Simulation summary

Q: What does GGA-PBEsol give for Zr3Au2Ga (P4/mmm)?
A: The bulk modulus is 135 GPa.